Computed values

Task: estimate the r2SCAN result for Ba2PbB6O12 [R-3c, No. 167].
Answer: energy of formation -2.68 eV/atom

Q: What does r2SCAN+U give for EuCu(SeO3)2 [C2/c]?
A: The energy of formation is -1.55 eV/atom.